Calculated properties

| Formula | Space group | System | Theory | Formation energy [eV] |
|---|---|---|---|---|
| orthorhombic B4C4Nb7 | #71 | neutral carbon vacancy, Wyckoff 4j, x = 0.5, y = 0, z = 0.28, carbon-rich growth | DFT (r2SCAN) | 1.22 |
| hexagonal manganese selenide (MnSe) | #186 | neutral manganese vacancy, manganese-rich environment | DFT (r2SCAN) | 3.64 |
| D019 Co3W | - | neutral tungsten vacancy, tungsten-rich environment | DFT (r2SCAN) | 3.21 |
| tetragonal CuGeInS4 | #82 | neutral germanium vacancy, germanium-rich environment | DFT (r2SCAN) | 2.94 |